Relaxed structures from a DFT study of atomic Cl adsorbed on Si-terminated tetragonal WSi2(112) precovered with 7.2 O per nm²

They can include metastable forms and reference structures, such as a clean host or a free molecule. Learned potentials proposed many of the starting structures, and made any amorphous part.

A slab (O9Si60W24), relaxed in rev-vdW-DF2 with the first 48 atoms held:
93
Lattice="12.8777 0 0 -3.2607 9.6582 0 0 0 25" pbc="T T F"
Si 3.079 3.092 6
Si 9.518 3.092 6
Si -0.154 6.311 6
Si 6.285 6.311 6
Si 3.051 9.531 6
Si 9.49 9.531 6
Si 5.51 2.3 6.67
Si 11.949 2.3 6.67
Si 2.276 5.519 6.67
Si 8.715 5.519 6.67
Si -0.957 8.739 6.67
Si 5.482 8.739 6.67
W 1.479 1.485 7.322
W 7.918 1.485 7.322
W 4.685 4.705 7.322
W 11.124 4.705 7.322
W 1.451 7.924 7.322
W 7.89 7.924 7.322
Si 3.887 0.671 7.973
Si 10.326 0.671 7.973
Si 0.654 3.89 7.973
Si 7.093 3.89 7.973
Si 3.86 7.109 7.973
Si 10.299 7.109 7.973
Si 3.085 3.098 8.643
Si 9.524 3.098 8.643
Si -0.148 6.317 8.643
Si 6.29 6.317 8.643
Si 3.057 9.537 8.643
Si 9.496 9.537 8.643
W 5.493 2.283 9.294
W 11.932 2.283 9.294
W 2.26 5.503 9.294
W 8.699 5.503 9.294
W -0.973 8.722 9.294
W 5.465 8.722 9.294
Si 1.462 1.468 9.946
Si 7.901 1.468 9.946
Si 4.668 4.688 9.946
Si 11.107 4.688 9.946
Si 1.435 7.907 9.946
Si 7.874 7.907 9.946
Si 3.893 0.676 10.616
Si 10.332 0.676 10.616
Si 0.66 3.896 10.616
Si 7.099 3.896 10.616
Si 3.866 7.115 10.616
Si 10.304 7.115 10.616
W 3.086 3.101 11.301
W 9.525 3.078 11.28
W -0.144 6.311 11.347
W 6.289 6.299 11.34
W 3.066 9.546 11.345
W 9.488 9.54 11.3
Si 5.506 2.285 11.942
Si 11.981 2.286 11.864
Si 2.256 5.527 11.928
Si 8.701 5.493 11.924
Si -0.995 8.728 11.928
Si 5.464 8.729 11.967
Si 7.916 7.874 12.528
Si 1.512 1.527 12.605
Si 7.958 1.503 12.637
Si 1.47 7.95 12.622
Si 4.714 4.708 12.661
Si 11.15 4.669 12.723
W 10.293 7.09 13.134
W 10.428 0.643 13.21
W 3.847 0.66 13.154
W 0.697 3.909 13.183
W 7.122 3.883 13.175
W 3.858 7.112 13.166
Si 9.681 2.941 13.845
Si 3.288 2.931 13.917
Si 9.303 9.216 14.044
Si 6.421 6.016 14.206
Si -0.031 6.111 14.187
Si 3.179 9.287 14.176
Si 11.923 2.499 14.343
Si -1.021 8.988 14.508
Si 5.507 2.533 14.555
Si 8.9 5.642 14.56
Si 2.459 5.685 14.594
Si 5.736 8.936 14.624
O 5.34 0.773 14.794
O 2.271 3.975 14.827
O -1.105 7.292 14.828
O 5.411 7.253 14.799
O 8.727 3.938 14.855
O 0.866 0.018 15.199
O 4.4 9.61 15.322
O 1.16 6.344 15.385
O 7.618 6.286 15.389

A slab (O9Si60W24), relaxed in rev-vdW-DF2 with the first 48 atoms held:
93
Lattice="12.8777 0 0 -3.2607 9.6582 0 0 0 25" pbc="T T F"
Si 3.079 3.092 6
Si 9.518 3.092 6
Si -0.154 6.311 6
Si 6.285 6.311 6
Si 3.051 9.531 6
Si 9.49 9.531 6
Si 5.51 2.3 6.67
Si 11.949 2.3 6.67
Si 2.276 5.519 6.67
Si 8.715 5.519 6.67
Si -0.957 8.739 6.67
Si 5.482 8.739 6.67
W 1.479 1.485 7.322
W 7.918 1.485 7.322
W 4.685 4.705 7.322
W 11.124 4.705 7.322
W 1.451 7.924 7.322
W 7.89 7.924 7.322
Si 3.887 0.671 7.973
Si 10.326 0.671 7.973
Si 0.654 3.89 7.973
Si 7.093 3.89 7.973
Si 3.86 7.109 7.973
Si 10.299 7.109 7.973
Si 3.085 3.098 8.643
Si 9.524 3.098 8.643
Si -0.148 6.317 8.643
Si 6.29 6.317 8.643
Si 3.057 9.537 8.643
Si 9.496 9.537 8.643
W 5.493 2.283 9.294
W 11.932 2.283 9.294
W 2.26 5.503 9.294
W 8.699 5.503 9.294
W -0.973 8.722 9.294
W 5.465 8.722 9.294
Si 1.462 1.468 9.946
Si 7.901 1.468 9.946
Si 4.668 4.688 9.946
Si 11.107 4.688 9.946
Si 1.435 7.907 9.946
Si 7.874 7.907 9.946
Si 3.893 0.676 10.616
Si 10.332 0.676 10.616
Si 0.66 3.896 10.616
Si 7.099 3.896 10.616
Si 3.866 7.115 10.616
Si 10.304 7.115 10.616
W -0.147 6.293 11.245
W 3.079 3.076 11.25
W 9.525 3.079 11.303
W 6.283 6.316 11.299
W 3.042 9.537 11.341
W 9.5 9.56 11.316
Si 5.46 2.299 11.92
Si 11.948 2.287 11.933
Si 2.246 5.456 11.897
Si -0.976 8.739 11.88
Si 5.445 8.693 11.941
Si 8.693 5.505 11.957
Si 1.497 7.847 12.53
Si 7.95 1.5 12.621
Si 1.534 1.552 12.642
Si 4.725 4.708 12.616
Si 11.171 4.73 12.573
Si 7.903 7.873 12.621
W 10.37 7.102 13.135
W 10.315 0.612 13.177
W 7.098 3.892 13.188
W 0.645 3.952 13.245
W 3.854 7.079 13.185
W 3.944 0.645 13.28
Si 9.494 9.287 13.84
Si 9.71 2.9 13.884
Si 2.893 9.235 14.105
Si 2.312 5.493 14.347
Si -0.529 8.289 14.32
Si 6.682 6.03 14.419
Si 5.659 2.408 14.476
Si 11.93 2.513 14.52
Si 5.436 8.896 14.515
O 8.771 4.026 14.729
O 11.947 0.772 14.841
Si 3.236 2.439 14.785
Si -0.89 5.795 14.781
O 5.456 7.166 14.83
O 2.221 3.781 14.871
Si 9.393 5.673 14.973
O 4.105 9.605 15.279
O -0.001 7.13 15.426
O 7.923 6.294 15.526
O 4.561 2.931 15.675
O 10.753 5.377 15.919

A slab (O9Si60W24), relaxed in rev-vdW-DF2 with the first 48 atoms held:
93
Lattice="12.8777 0 0 -3.2607 9.6582 0 0 0 25" pbc="T T F"
Si 3.079 3.092 6
Si 9.518 3.092 6
Si -0.154 6.311 6
Si 6.285 6.311 6
Si 3.051 9.531 6
Si 9.49 9.531 6
Si 5.51 2.3 6.67
Si 11.949 2.3 6.67
Si 2.276 5.519 6.67
Si 8.715 5.519 6.67
Si -0.957 8.739 6.67
Si 5.482 8.739 6.67
W 1.479 1.485 7.322
W 7.918 1.485 7.322
W 4.685 4.705 7.322
W 11.124 4.705 7.322
W 1.451 7.924 7.322
W 7.89 7.924 7.322
Si 3.887 0.671 7.973
Si 10.326 0.671 7.973
Si 0.654 3.89 7.973
Si 7.093 3.89 7.973
Si 3.86 7.109 7.973
Si 10.299 7.109 7.973
Si 3.085 3.098 8.643
Si 9.524 3.098 8.643
Si -0.148 6.317 8.643
Si 6.29 6.317 8.643
Si 3.057 9.537 8.643
Si 9.496 9.537 8.643
W 5.493 2.283 9.294
W 11.932 2.283 9.294
W 2.26 5.503 9.294
W 8.699 5.503 9.294
W -0.973 8.722 9.294
W 5.465 8.722 9.294
Si 1.462 1.468 9.946
Si 7.901 1.468 9.946
Si 4.668 4.688 9.946
Si 11.107 4.688 9.946
Si 1.435 7.907 9.946
Si 7.874 7.907 9.946
Si 3.893 0.676 10.616
Si 10.332 0.676 10.616
Si 0.66 3.896 10.616
Si 7.099 3.896 10.616
Si 3.866 7.115 10.616
Si 10.304 7.115 10.616
W 3.09 3.109 11.293
W 9.528 3.079 11.319
W 6.288 6.319 11.339
W 9.491 9.533 11.306
W -0.143 6.298 11.361
W 3.05 9.546 11.357
Si 5.472 2.307 11.929
Si 11.976 2.259 11.927
Si 2.284 5.512 11.879
Si 8.694 5.488 11.948
Si -1 8.744 11.911
Si 5.455 8.729 11.954
Si 1.488 1.501 12.496
Si 7.89 7.888 12.525
Si 7.932 1.509 12.636
Si 4.715 4.74 12.582
Si 1.486 7.964 12.675
Si 11.154 4.628 12.753
W 3.853 0.694 13.136
W 10.389 0.642 13.195
W 0.819 3.842 13.175
W 7.063 3.88 13.195
W 3.835 7.119 13.191
W 10.284 7.079 13.168
Si 9.659 2.895 13.912
Si -0.222 6.42 13.862
Si 9.262 9.255 13.995
Si 2.909 2.793 14.093
Si 6.406 6.043 14.183
Si 3.21 9.334 14.178
Si 2.416 5.474 14.363
Si 5.451 2.513 14.513
Si 11.912 2.659 14.488
Si 8.893 5.643 14.592
Si -0.988 9.189 14.572
Si 5.78 8.974 14.709
O 5.35 0.803 14.814
O 5.384 7.276 14.774
O 8.705 3.947 14.867
O 0.735 5.51 14.894
O -1.006 7.517 14.907
O 0.816 0.099 15.142
O 4.1 3.191 15.267
O 7.597 6.31 15.375
O 4.404 9.62 15.355

A slab (O9Si60W24), relaxed in rev-vdW-DF2 with the first 48 atoms held:
93
Lattice="12.8777 0 0 -3.2607 9.6582 0 0 0 25" pbc="T T F"
Si 3.079 3.092 6
Si 9.518 3.092 6
Si -0.154 6.311 6
Si 6.285 6.311 6
Si 3.051 9.531 6
Si 9.49 9.531 6
Si 5.51 2.3 6.67
Si 11.949 2.3 6.67
Si 2.276 5.519 6.67
Si 8.715 5.519 6.67
Si -0.957 8.739 6.67
Si 5.482 8.739 6.67
W 1.479 1.485 7.322
W 7.918 1.485 7.322
W 4.685 4.705 7.322
W 11.124 4.705 7.322
W 1.451 7.924 7.322
W 7.89 7.924 7.322
Si 3.887 0.671 7.973
Si 10.326 0.671 7.973
Si 0.654 3.89 7.973
Si 7.093 3.89 7.973
Si 3.86 7.109 7.973
Si 10.299 7.109 7.973
Si 3.085 3.098 8.643
Si 9.524 3.098 8.643
Si -0.148 6.317 8.643
Si 6.29 6.317 8.643
Si 3.057 9.537 8.643
Si 9.496 9.537 8.643
W 5.493 2.283 9.294
W 11.932 2.283 9.294
W 2.26 5.503 9.294
W 8.699 5.503 9.294
W -0.973 8.722 9.294
W 5.465 8.722 9.294
Si 1.462 1.468 9.946
Si 7.901 1.468 9.946
Si 4.668 4.688 9.946
Si 11.107 4.688 9.946
Si 1.435 7.907 9.946
Si 7.874 7.907 9.946
Si 3.893 0.676 10.616
Si 10.332 0.676 10.616
Si 0.66 3.896 10.616
Si 7.099 3.896 10.616
Si 3.866 7.115 10.616
Si 10.304 7.115 10.616
W 9.499 3.089 11.312
W -0.165 6.309 11.315
W 6.282 6.301 11.327
W 3.061 9.533 11.312
W 9.494 9.525 11.329
W 3.079 3.086 11.372
Si 11.92 2.281 11.838
Si 2.22 5.515 11.94
Si 5.464 8.712 11.887
Si 5.479 2.231 11.981
Si 8.701 5.492 11.969
Si -0.978 8.699 11.974
Si 7.915 1.452 12.496
Si 11.107 4.681 12.544
Si 1.431 7.942 12.528
Si 7.918 7.873 12.52
Si 4.673 4.709 12.555
Si 1.486 1.478 12.684
W 3.888 0.595 13.224
W 10.338 0.692 13.225
W 0.584 3.864 13.16
W 7.101 3.932 13.229
W 3.876 7.143 13.197
W 10.348 7.114 13.254
Si 3.024 2.979 13.884
Si 9.208 2.732 14.04
Si -0.33 6.036 14.012
Si 2.85 9.32 13.977
Si 9.159 9.262 14.017
Si 5.992 6.041 14.091
Si 11.945 2.32 14.283
Si 5.766 8.535 14.411
Si 5.908 2.359 14.643
Si 8.848 5.125 14.638
Si 2.336 5.88 14.629
Si -1.392 8.803 14.696
O 2.237 4.163 14.83
O 4.233 2.362 14.918
O 6.487 0.873 15.14
O 0.038 9.392 15.078
O 9.768 3.834 15.22
O 0.868 6.459 15.165
O 9.396 6.524 15.161
O 6.53 7.231 15.195
O 0.59 0.057 15.301

A slab (ClO9Si60W24), relaxed in rev-vdW-DF2 with the first 48 atoms held:
94
Lattice="12.8777 0 0 -3.2607 9.6582 0 0 0 25" pbc="T T F"
Si 3.079 3.092 6
Si 9.518 3.092 6
Si -0.154 6.311 6
Si 6.285 6.311 6
Si 3.051 9.531 6
Si 9.49 9.531 6
Si 5.51 2.3 6.67
Si 11.949 2.3 6.67
Si 2.276 5.519 6.67
Si 8.715 5.519 6.67
Si -0.957 8.739 6.67
Si 5.482 8.739 6.67
W 1.479 1.485 7.322
W 7.918 1.485 7.322
W 4.685 4.705 7.322
W 11.124 4.705 7.322
W 1.451 7.924 7.322
W 7.89 7.924 7.322
Si 3.887 0.671 7.973
Si 10.326 0.671 7.973
Si 0.654 3.89 7.973
Si 7.093 3.89 7.973
Si 3.86 7.109 7.973
Si 10.299 7.109 7.973
Si 3.085 3.098 8.643
Si 9.524 3.098 8.643
Si -0.148 6.317 8.643
Si 6.29 6.317 8.643
Si 3.057 9.537 8.643
Si 9.496 9.537 8.643
W 5.493 2.283 9.294
W 11.932 2.283 9.294
W 2.26 5.503 9.294
W 8.699 5.503 9.294
W -0.973 8.722 9.294
W 5.465 8.722 9.294
Si 1.462 1.468 9.946
Si 7.901 1.468 9.946
Si 4.668 4.688 9.946
Si 11.107 4.688 9.946
Si 1.435 7.907 9.946
Si 7.874 7.907 9.946
Si 3.893 0.676 10.616
Si 10.332 0.676 10.616
Si 0.66 3.896 10.616
Si 7.099 3.896 10.616
Si 3.866 7.115 10.616
Si 10.304 7.115 10.616
W 3.064 3.085 11.232
W -0.151 6.299 11.215
W 9.53 3.081 11.277
W 6.282 6.305 11.3
W 3.057 9.544 11.326
W 9.496 9.548 11.304
Si 5.439 2.303 11.938
Si 11.957 2.309 11.88
Si 2.215 5.486 11.902
Si 8.692 5.508 11.958
Si -0.937 8.695 11.961
Si 5.461 8.682 11.954
Si 1.484 7.89 12.533
Si 7.932 1.507 12.62
Si 4.726 4.707 12.61
Si 11.164 4.758 12.567
Si 1.528 1.558 12.694
Si 7.933 7.887 12.662
W 10.35 7.08 13.101
W 10.342 0.618 13.218
W 7.103 3.892 13.192
W 3.854 7.078 13.18
W 3.929 0.665 13.286
W 0.592 4.012 13.251
Si 9.706 2.92 13.779
Si 9.439 9.633 13.861
Si 2.864 9.221 14.123
Si -0.73 2.213 14.398
Si 2.408 5.394 14.352
Si 6.717 6.061 14.386
Si 5.542 2.463 14.463
Si -0.697 8.568 14.504
Si 5.44 8.905 14.523
O 8.817 3.987 14.734
O 2.269 3.75 14.819
Si -0.888 5.911 14.764
O 5.473 7.176 14.816
O -2.43 8.654 14.823
Si 9.397 5.647 14.954
Si 3.113 2.26 15.16
O 4.103 9.615 15.265
O -0.141 7.301 15.44
O 7.941 6.279 15.524
O 4.563 2.893 15.752
O 10.759 5.438 15.899
Cl 2.002 1.59 16.789

A slab (ClO9Si60W24), relaxed in rev-vdW-DF2 with the first 48 atoms held:
94
Lattice="12.8777 0 0 -3.2607 9.6582 0 0 0 25" pbc="T T F"
Si 3.079 3.092 6
Si 9.518 3.092 6
Si -0.154 6.311 6
Si 6.285 6.311 6
Si 3.051 9.531 6
Si 9.49 9.531 6
Si 5.51 2.3 6.67
Si 11.949 2.3 6.67
Si 2.276 5.519 6.67
Si 8.715 5.519 6.67
Si -0.957 8.739 6.67
Si 5.482 8.739 6.67
W 1.479 1.485 7.322
W 7.918 1.485 7.322
W 4.685 4.705 7.322
W 11.124 4.705 7.322
W 1.451 7.924 7.322
W 7.89 7.924 7.322
Si 3.887 0.671 7.973
Si 10.326 0.671 7.973
Si 0.654 3.89 7.973
Si 7.093 3.89 7.973
Si 3.86 7.109 7.973
Si 10.299 7.109 7.973
Si 3.085 3.098 8.643
Si 9.524 3.098 8.643
Si -0.148 6.317 8.643
Si 6.29 6.317 8.643
Si 3.057 9.537 8.643
Si 9.496 9.537 8.643
W 5.493 2.283 9.294
W 11.932 2.283 9.294
W 2.26 5.503 9.294
W 8.699 5.503 9.294
W -0.973 8.722 9.294
W 5.465 8.722 9.294
Si 1.462 1.468 9.946
Si 7.901 1.468 9.946
Si 4.668 4.688 9.946
Si 11.107 4.688 9.946
Si 1.435 7.907 9.946
Si 7.874 7.907 9.946
Si 3.893 0.676 10.616
Si 10.332 0.676 10.616
Si 0.66 3.896 10.616
Si 7.099 3.896 10.616
Si 3.866 7.115 10.616
Si 10.304 7.115 10.616
W 6.266 6.302 11.246
W 3.052 9.532 11.201
W 9.483 9.526 11.211
W 3.085 3.134 11.298
W 9.534 3.077 11.293
W -0.156 6.313 11.309
Si 5.534 2.268 11.927
Si 2.256 5.529 11.923
Si 11.965 2.209 11.963
Si 8.616 5.527 12.005
Si 5.434 8.711 11.998
Si -1.039 8.776 12.015
Si 7.946 7.944 12.534
Si 8.008 1.439 12.579
Si 1.53 1.512 12.615
Si 11.168 4.648 12.606
Si 1.437 8.018 12.595
Si 4.779 4.821 12.725
W 3.935 0.735 13.107
W 10.271 7.07 13.129
W 10.383 0.634 13.238
W 7.135 3.812 13.215
W 0.681 3.856 13.185
W 3.715 7.249 13.261
Si 3.052 3.237 13.837
Si 9.502 2.947 13.91
Si -0.285 6.707 13.936
Si 5.809 2.075 14.427
Si 2.351 5.57 14.418
Si 9.443 5.236 14.544
Si -0.775 2.322 14.647
Si 5.523 7.926 14.745
Si -2.802 8.932 14.706
Si 2.46 9.109 14.731
O 12.265 0.58 14.754
O 4.096 2.308 14.818
O 0.647 5.473 14.778
O 6.393 9.268 14.916
Si -0.037 8.877 14.954
Si 7.008 5.331 15.135
O 6.449 0.859 15.373
O 6.204 6.678 15.621
O -1.513 9.259 15.705
O 8.471 5.455 15.919
O 1.307 8.67 15.938
Cl 11.787 2.845 16.647

A slab (ClO9Si60W24), relaxed in rev-vdW-DF2 with the first 48 atoms held:
94
Lattice="12.8777 0 0 -3.2607 9.6582 0 0 0 25" pbc="T T F"
Si 3.079 3.092 6
Si 9.518 3.092 6
Si -0.154 6.311 6
Si 6.285 6.311 6
Si 3.051 9.531 6
Si 9.49 9.531 6
Si 5.51 2.3 6.67
Si 11.949 2.3 6.67
Si 2.276 5.519 6.67
Si 8.715 5.519 6.67
Si -0.957 8.739 6.67
Si 5.482 8.739 6.67
W 1.479 1.485 7.322
W 7.918 1.485 7.322
W 4.685 4.705 7.322
W 11.124 4.705 7.322
W 1.451 7.924 7.322
W 7.89 7.924 7.322
Si 3.887 0.671 7.973
Si 10.326 0.671 7.973
Si 0.654 3.89 7.973
Si 7.093 3.89 7.973
Si 3.86 7.109 7.973
Si 10.299 7.109 7.973
Si 3.085 3.098 8.643
Si 9.524 3.098 8.643
Si -0.148 6.317 8.643
Si 6.29 6.317 8.643
Si 3.057 9.537 8.643
Si 9.496 9.537 8.643
W 5.493 2.283 9.294
W 11.932 2.283 9.294
W 2.26 5.503 9.294
W 8.699 5.503 9.294
W -0.973 8.722 9.294
W 5.465 8.722 9.294
Si 1.462 1.468 9.946
Si 7.901 1.468 9.946
Si 4.668 4.688 9.946
Si 11.107 4.688 9.946
Si 1.435 7.907 9.946
Si 7.874 7.907 9.946
Si 3.893 0.676 10.616
Si 10.332 0.676 10.616
Si 0.66 3.896 10.616
Si 7.099 3.896 10.616
Si 3.866 7.115 10.616
Si 10.304 7.115 10.616
W 3.08 3.078 11.311
W 9.52 3.104 11.335
W -0.163 6.304 11.282
W 3.041 9.548 11.3
W 6.301 6.331 11.355
W 9.506 9.513 11.351
Si 5.485 2.285 11.888
Si 2.268 5.483 11.88
Si -0.942 8.691 11.892
Si 11.916 2.288 11.964
Si 8.694 5.478 11.957
Si 5.423 8.733 11.962
Si 11.152 4.667 12.525
Si 1.462 7.901 12.506
Si 1.495 1.472 12.567
Si 7.91 1.535 12.604
Si 4.686 4.753 12.617
Si 7.915 7.902 12.65
W 3.801 7.108 13.144
W 10.272 0.65 13.202
W 3.949 0.666 13.212
W 0.723 3.89 13.167
W 7.035 3.899 13.188
W 10.43 7.035 13.217
Si 9.35 9.481 13.844
Si 2.818 2.829 14.083
Si -0.372 5.931 14.132
Si 2.838 9.249 14.059
Si 9.74 2.854 14.154
Si 6.365 6.097 14.2
Si 5.287 2.581 14.426
Si 2.1 5.773 14.403
Si -0.774 8.705 14.375
Si 8.885 5.635 14.562
Si 5.402 8.988 14.565
O 11.978 1.025 14.793
O 8.585 3.95 14.787
O 5.284 7.271 14.83
O -2.45 8.678 14.863
Si -0.426 2.707 15.064
O 7.28 0.027 15.222
O 3.98 3.37 15.209
O 0.793 6.516 15.243
O 10.897 3.257 15.29
O 7.62 6.384 15.325
Cl 0.443 2.561 16.947

A slab (O9Si60W24), relaxed in rev-vdW-DF2 with the first 48 atoms held:
93
Lattice="12.8777 0 0 -3.2607 9.6582 0 0 0 25" pbc="T T F"
Si 3.079 3.092 6
Si 9.518 3.092 6
Si -0.154 6.311 6
Si 6.285 6.311 6
Si 3.051 9.531 6
Si 9.49 9.531 6
Si 5.51 2.3 6.67
Si 11.949 2.3 6.67
Si 2.276 5.519 6.67
Si 8.715 5.519 6.67
Si -0.957 8.739 6.67
Si 5.482 8.739 6.67
W 1.479 1.485 7.322
W 7.918 1.485 7.322
W 4.685 4.705 7.322
W 11.124 4.705 7.322
W 1.451 7.924 7.322
W 7.89 7.924 7.322
Si 3.887 0.671 7.973
Si 10.326 0.671 7.973
Si 0.654 3.89 7.973
Si 7.093 3.89 7.973
Si 3.86 7.109 7.973
Si 10.299 7.109 7.973
Si 3.085 3.098 8.643
Si 9.524 3.098 8.643
Si -0.148 6.317 8.643
Si 6.29 6.317 8.643
Si 3.057 9.537 8.643
Si 9.496 9.537 8.643
W 5.493 2.283 9.294
W 11.932 2.283 9.294
W 2.26 5.503 9.294
W 8.699 5.503 9.294
W -0.973 8.722 9.294
W 5.465 8.722 9.294
Si 1.462 1.468 9.946
Si 7.901 1.468 9.946
Si 4.668 4.688 9.946
Si 11.107 4.688 9.946
Si 1.435 7.907 9.946
Si 7.874 7.907 9.946
Si 3.893 0.676 10.616
Si 10.332 0.676 10.616
Si 0.66 3.896 10.616
Si 7.099 3.896 10.616
Si 3.866 7.115 10.616
Si 10.304 7.115 10.616
W -0.15 6.306 11.214
W 3.071 3.083 11.262
W 9.529 3.083 11.279
W 6.282 6.304 11.298
W 3.055 9.545 11.335
W 9.496 9.553 11.311
Si 5.461 2.304 11.926
Si 11.947 2.301 11.923
Si 2.227 5.475 11.901
Si 8.692 5.51 11.947
Si -0.949 8.701 11.95
Si 5.462 8.676 11.956
Si 1.484 7.875 12.53
Si 7.955 1.503 12.622
Si 4.734 4.708 12.627
Si 11.159 4.766 12.556
Si 1.494 1.56 12.652
Si 7.931 7.883 12.658
W 10.345 7.091 13.1
W 10.338 0.603 13.2
W 7.121 3.885 13.19
W 0.571 4.034 13.234
W 3.849 7.072 13.181
W 3.927 0.66 13.289
Si 9.801 2.929 13.798
Si 12.665 0.013 13.891
Si 2.887 9.223 14.108
Si 2.298 5.486 14.35
Si 6.71 6.047 14.385
Si -0.711 2.248 14.538
Si 5.653 2.415 14.473
Si -0.718 8.536 14.478
Si 5.475 8.905 14.545
O 8.833 3.984 14.708
Si 3.212 2.47 14.787
Si -0.908 5.916 14.767
O 5.474 7.173 14.815
O -2.446 8.679 14.822
O 2.173 3.785 14.905
Si 9.39 5.645 14.947
O 4.115 9.595 15.269
O 7.935 6.269 15.524
O -0.158 7.302 15.459
O 4.546 2.957 15.66
O 10.747 5.436 15.903
